We ran DFT (PBEsol) on SnIn (C2/m) and found that its average distance from the Sn site to its 12 nearest neighbors is 3.330 Å.